DFT results

DFT-r2SCAN predicts that fluorine diffusing along a symmetric Σ3 (112)[11̄0] tilt boundary in FCC aluminum (remark: this method missed its lab check) has an energy barrier for migration along [11̄0] of the pair formed by F on an Al site and an Al vacancy of 0.62 eV, an energy barrier for migration along [111̄] of the pair formed by F on an Al site and an Al vacancy of 0.88 eV, an interstitial F migration energy along [11̄0] of 0.20 eV and an interstitial F migration energy along [111̄] of 0.68 eV.